We ran r2SCAN with semicore states on an In atom (bonded to 5 O at 2.05 to 2.24 Å) in amorphous In-Ga-Zn-O (In:Ga:Zn = 1:3:6) (defect-free, quenched sample 6) (remark: such values missed their lab check, which had only other elements; a learned potential made the glass) and found that its ¹¹⁵In nuclear quadrupole coupling constant (C_Q) is -164 MHz. We ran rev-vdW-DF2 on the band of the Si-O stretch of OH bonded to Si (the lower in wavenumber of 2 such; one mode per cell) at the reacting site after the step O-H* + SiMe2(NMe2)2 → O-SiMe(NMe2)2* + CH4 on SiO2(101) (α-cristobalite, 4.9 single silanols/nm²) (1.6 nm² cell) (remark: the product may have lower forms) and found that its d_avg of the bonds involved in the stretching mode is 1.646 Å. We ran PBEsol ΔSCF on HSE06 geometries on an added O atom (bonded to 3 Ga at 1.90 to 1.92 Å; 1.2 Å into the GaN from the interface at the N face (000-1) of GaN) at an N dangling bond (backed by three Ga) with O in place of the N (charge 0; 1.2 Å into the GaN from the interface at the N face (000-1) of GaN) in a stack of Al2SiO5 on GaN(0001) (remark: atoms' shifts narrowly missed their lab check; one small model of the interface; includes this model's interface dipole) and found that its O 1s binding energy shift relative to the average inside the defect-free amorphous Al2SiO5 is -0.45 eV, its initial-state term of the O 1s XPS chemical shift, measured from the mean peak position within the amorphous Al2SiO5 layer of the model without the defect is 0.83 eV and its O 1s binding energy shift arising from final-state effects, relative to the average line inside the amorphous Al2SiO5 in the absence of the defect is -1.28 eV. We ran r2SCAN+rVV10 on Sr-Ta co-doped m-ZrO2 (P21/c), 6.25 cat% Sr and 12.5 cat% Ta (stress-free, one quasi-random Zr26Ta4Sr2O64 cell) and found that its effective number of nearest neighbors of O is 3.3 and its average bond distance of O to its bonded neighbors is 2.130 Å. We ran HSE06 ΔSCF on r2SCAN+rVV10 geometries on an N atom (in C6H18N3Sn; bonded to 2 C and Sn, and to Si of the surface) of reacted Sn(NMe2)4 (split into C6H18N3Sn (on Ge and Si) and C2H6N (on Si)) on bare Si0.5Ge0.5(100) slab with surface dimers buckled in a p(2 × 2) pattern (coverage 0.82 per nm²) (remark: not checked against measurements; one random arrangement of the alloy; other products may be lower) and found that its N 1s BE shift vs. N bonded to 2 C and Sn in Sn(NMe2)4(g) is 0.85 eV. We ran r2SCAN+rVV10 on a C atom (in C9H23HfN3; bonded to 2 H, N and C; one of 2 alike) of the adsorbed product of the step O-Hf(NEtMe)3* + O → O-Hf(NEtMe)2(NMeCHMe)* + OH (earlier: Hf(NEtMe)4 binds at O-H and loses NEtMe as HNEtMe) on hydroxylated m-HfO2(-111) slab with 2.3 singly coordinated and 2.3 bridge-bonded OH groups per nm² of surface (coverage 0.76 per nm²) (remark: the product may have lower forms) and found that its d_min(C–H) is 1.09 Å, its longest C-H bond distance is 1.10 Å, its bonded C–N distance is 1.48 Å, its d_C-C is 1.52 Å and its height above the topmost non-hydrogen atom of the adsorbate-free surface is 1.5 Å. When a Ti atom (bonded to 1 H at 1.77 Å and 6 N at 2.11 to 2.17 Å; bonded to the added H; 2.1 Å into the electrode from the electrode's outer plane) at interstitial H (3.2 Å into the electrode from the electrode's outer plane) in a stack of TiN(001)/a-HfO2/TiN(001) MIM structure is calculated with PBEsol ΔSCF on r2SCAN geometries (remark: atoms' shifts narrowly missed their lab check; one small model of the interface; the stack has a lower, rebuilt form), the defect-induced shift in the Ti 2p binding energy of the same atom is -0.05 eV, the Ti 2p ΔBE, initial-state part (with defect minus without, same atom) is -0.04 eV and the final-state contribution to the Ti 2p core-level shift relative to the same atom without the defect is -0.01 eV. When the aqueous cleavage of the Si-O bond of SiF3-OB(OH)3⁻ (a cluster model of borosilicate glass) by HF with H3O⁺ (3 further explicit waters, etchant at 1 mol/L, its parts already together, associative path) is calculated with PBE0-D3(BJ)/SMD//B3LYP-D4 (remark: this method missed its lab check), the Gibbs energy ΔG of the 2nd intermediate (addition complex) relative to the infinitely separated reactants at 25 °C is -29.1 kJ/mol. We ran HSE06 on r2SCAN geometries on an O atom (bonded to 2 Ga; 3.48 Å from the defect) at interstitial H (charge -1; as a hydroxyl; nearest metals Ga at 2.4 Å, Ga at 2.8 Å, Zn at 2.8 Å, In at 2.9 Å and In at 3.1 Å) in amorphous In-Ga-Zn-O (In:Ga:Zn = 2:3:1) (remark: such values missed their lab check; a learned potential made the glass; it may ionize in a larger cell; metals trap two of the electrons, and in HSE06 such forms are almost never as stable as charge +1; includes a lasting rearrangement of the glass; the sign means little, as η is near 1) and found that its C_Q(¹⁷O) is 4.62 MHz. When SiH4* + F* → SiH3* + HF* on Rh(111) (11.9 F/nm² precoverage) (1.01 nm² cell) is calculated with RPBE//rev-vdW-DF2 (remark: it may split as it lands; a lower path, on which other bonds change too, may exist), the activation energy relative to the separately adsorbed reactants is 1.16 eV. We ran HSE06 on r2SCAN+rVV10 geometries on Hf0.5Zr0.5O2:Ce (Pca2₁, Ce on 12.5% of cation sites) (clamped to the polar phase's (001) plane at -2% biaxial strain, in its own lowest orientation, one quasi-random Hf14Zr14Ce4O64 cell) (remark: not checked against measurements) and found that its relative energy (polar Pca2_1 film = 0) is -26.0 meV per formula unit. When the aqueous cleavage of the Si-Si bond of SiF-Si at a corner of a ten-atom cage cut from silicon and capped with H, as on a (111) face (a cluster model of silicon) by HF with H3O⁺ (3 further explicit waters, etchant at 1 mol/L, its parts already together, associative path) is calculated with r2SCAN-D4/SMD//B3LYP-D4 (remark: this method missed its lab check), the activation free energy at 25 °C (largest rise from the reactants or any earlier minimum) is 127.4 kJ/mol and the log10 of the Eyring rate constant per bond (s⁻¹) at 25 °C and 1 M preassociated etchant is -9.5.